First-principles data

r²SCAN+rVV10 gives an unsupported 8-cation-layer Hf$_{0.5}$Zr$_{0.5}$O$_2$ (100) slab cleaved from the tetragonal P42/nmc phase (indices based on a 3.6 × 3.6 × 5.2 Å unit cell, layered Hf/Zr ordering, 1 adsorbed H$_2$O per face, 37 Å² surface cell) (remark: not checked against measurements; it may have no barrier to the lower form; only metastable) a mean cation Bader charge in cation layer 1 (counted from the surface, mean of both faces) of 2.63 e, a mean cation Bader charge in cation layer 2 (counted from the surface, mean of both faces) of 2.68 e, a mean cation Bader charge in cation layer 3 (counted from the surface, mean of both faces) of 2.67 e and a mean cation Bader charge in cation layer 4 (counted from the surface, mean of both faces) of 2.68 e.